According to r2SCAN+rVV10 with HSE06 band edges, the Rh(111)/fluorite-structured CdF<sub>2</sub>(110) interface has an electron barrier of 1.09 eV.
At the r2SCAN+rVV10 level, Pnma SrCO3(001) on Cmcm Ta3N5(001) shows a work of separation of 1.32 J/m², a shortest distance across of 2.11 Å and an interface dipole of -2.29 eV.
At the DFT (r2SCAN) level, CaSnF4 in P4/mmm shows a density of 4.36 g/cm³, an energy above competing phases of 88 meV/atom and a cohesive energy of 4.72 eV/atom.
At the r2SCAN+rVV10 with HSE06 band edges level, CuBSe<sub>2</sub>(110) on a Sb<sub>2</sub>Te<sub>3</sub>(0001) substrate shows a valence offset (film less substrate) of -0.775 eV and a conduction offset (film less substrate) of 1.36 eV.
According to r2SCAN+rVV10 with HSE06 band edges, Rb<sub>2</sub>TeCl<sub>6</sub>(100) on a SnO<sub>2</sub>(110) substrate has a valence offset (film less substrate) of 0.433 eV and a conduction offset (film less substrate) of 0.655 eV.
At the r2SCAN+rVV10 level, a film of TaC(100) on As<sub>2</sub>Te<sub>3</sub>(001) (remark: this method failed a lab check: work of separation) shows a work of separation of 0.956 J/m².
At the r2SCAN+rVV10 level, P-3m1 PtSe2(0001) on Cmcm InVO4(010) shows a shortest distance across of 2.92 Å and an interface dipole of -1.62 eV.
At the DFT (r2SCAN) level, Ti<sub>6</sub>AlGe in No. 187 (partner: Ru(0001), face: (0 0 1)) shows a work of adhesion to Ru(0001) by r2SCAN of 5.43 J/m².
According to r2SCAN+rVV10, R-3m NaN3(01-12) on P63/mmc WSe2(0001) has a work of separation of 0.238 J/m², a shortest distance across of 3.21 Å and an interface dipole of -0.137 eV.
At the r2SCAN+rVV10 level, a film of Ir(111) on SrMg<sub>2</sub>N<sub>2</sub>(0001) shows a shortest distance across of 1.93 Å and an interface dipole of 2.52 eV.
According to r2SCAN with HSE06 band edges, Mg3Ti on amorphous ZrO2 (remark: a learned potential made the glass; doubtful) has a hole barrier of 4.34 eV.
According to r2SCAN+rVV10, P6/mmm YSi2(11-20) on Pnma MoGe2(001) has a work of separation of 2.53 J/m², a shortest distance across of 2.42 Å and a contact potential of -0.406 eV.
At the r2SCAN+rVV10 level, TiRu(100) on a potassium hexachloroplatinate (100) substrate (remark: this method failed a lab check: work of separation) shows a work of separation of 1.27 J/m².
At the r2SCAN+rVV10 level, a film of TiN(100) on KO(010) shows a shortest distance across of 2.23 Å and an interface dipole of 2.54 eV.
According to r2SCAN with HSE06 band edges, HfLu on top of Al<sub>2</sub>O<sub>3</sub> (remark: a learned potential made the glass; doubtful) has a hole barrier of 4.88 eV.
According to r2SCAN+rVV10 with HSE06 band edges, an YP(100)/Ag<sub>2</sub>GeO<sub>3</sub>(001) Schottky contact (remark: this method failed a lab check: a barrier's change between two metals on one substrate) has an electron barrier of 0.0165 eV and a hole barrier of 1.22 eV.
At the HSE06 with r2SCAN's spin-orbit shift level, the 2D heterostructure ZrNI/MoTeSe shows a calculated lower sheet's gap of 1.59 eV and a calculated upper sheet's gap of 1.17 eV.
According to r2SCAN+rVV10, a film of Si<sub>2</sub>N<sub>2</sub>O(110) on AlP(110) has a work of separation of 1.35 J/m², a shortest distance across of 1.84 Å and an interface dipole of 0.346 eV.
At the HSE06 with spin–orbit coupling level, InAs/In0.125Al0.5Ga0.375As0.25Sb0.75 on InAs(001) shows an electron barrier from the first layer into the second of 1.13 eV, a hole barrier from the first layer into the second of -0.296 eV, a calculated first layer's gap of 0.300 eV and a calculated second layer's gap of 1.13 eV.
Measurements on Cu on Ga2O3 (β) find a Schottky barrier for electrons of 1.13 eV (n-type, doping 5-8E18 per cm3, e-beam evaporated contact, ideality factor 1.53, I-V). At the r2SCAN+rVV10 with HSE06 band edges level, the Cu(111)/Ga<sub>2</sub>O<sub>3</sub>(01−12) (corundum type) interface shows an electron barrier of 1.37 eV.
At the r2SCAN+rVV10 level, a film of NiSb<sub>2</sub>(010) on CuAl<sub>2</sub>(101) shows a work of separation of 1.55 J/m², a shortest distance across of 2.41 Å and a contact potential of 0.120 eV.
According to r2SCAN+rVV10 with HSE06 band edges, the Os(0001)–single-layer ZrNCl interface (remark: this method failed a lab check: a barrier's change between two contacts, against spectra) has an electron barrier of 0.364 eV and a hole barrier of 2.52 eV.
According to r2SCAN+rVV10 with HSE06 band edges, the Zn(0001)/B-type pentoxide-structured Nb<sub>2</sub>O<sub>5</sub>(100) interface has an electron barrier of 0.347 eV.
According to r2SCAN+rVV10 with HSE06 band edges, an Au(110)/BaPdS<sub>2</sub>(110) Schottky contact (remark: this method failed a lab check: a barrier's change between two metals on one substrate) has an electron barrier of 0.144 eV and a hole barrier of 1.06 eV.